* wurtzite gallium nitride, Mg_Ga–In_Ga pair, charge 0, spin 1/2, about C1 symmetry, nucleus: Ga with 4 N at 1.92 to 1.95 Å, 5.05 Å from the atom with the most spin: PBEsol on HSE06 geometries (remark: may not be the lowest state of this charge; the cell is far too small for this state; not a gapped ground state in this method; sensitive to the k-mesh) ⁶⁹Ga quadrupolar coupling constant CQ -8.88 MHz, net unpaired spin inside the atomic Voronoi polyhedron 0.001 electrons